HoTe$_{2}$O$_{5}$Cl in P$\bar{1}$ by r²SCAN+rVV10 → elastic tensor component C$_{44}$ 10.2 GPa, elastic tensor component C$_{55}$ 11.0 GPa, elastic tensor component C$_{66}$ 44.7 GPa, elastic tensor component C$_{14}$ -0.2 GPa, elastic tensor component C$_{15}$ 1.1 GPa, elastic tensor component C$_{16}$ -16.9 GPa
CuAuSe$_{3}$S in P2$_{1}$/m by r2SCAN meta-GGA → occupation n_3d per Cu atom 9.7, occupied Cu 3d band centre relative to the VBM -2.24 eV, occupation n_5d per Au atom 9.2, occupied Au 5d band centre relative to the VBM -4.92 eV, occupation n_4p per Se atom 4.2, occupied Se 4p band centre relative to the VBM -3.86 eV